DFT results

Task: estimate the harmonic transition-state theory on r²SCAN+rVV10//rev-vdW-DF2 result for HCHO* → CH₂* + O* on Ru(0001) with 1.9 nm⁻² of preadsorbed 1,3-cyclohexadiene (1.59 nm² cell, chd: 1,3-cyclohexadiene) (remark: the same calculation in rev-vdW-DF2 missed its lab check on clean surfaces' barriers; any barrier to entering the layer is left out).
Answer: log10 γ (reaction probability per gas-phase collision with the surface, no blocking by the layer, 300 °C) 0.0

Task: estimate the DFT (r2SCAN) result for SiC in F-43m (under a constant hydrostatic tension of 2 GPa, in tension along [100], other stresses relaxed, stress and strain counted from the hydrostatic state).
Answer: strain perpendicular to both the pulling direction and [010] at 1% axial extension -0.2 %, strain perpendicular to both the pulling direction and [010] at 2.5% axial extension -0.5 %, strain perpendicular to both the pulling direction and [010] at 5% axial extension -1.0 %, strain perpendicular to both the pulling direction and [010] at 7.5% axial extension -1.4 %, strain perpendicular to both the pulling direction and [010] at 10% axial extension -1.7 % and strain perpendicular to both the pulling direction and [010] at 12.5% axial extension -1.9 %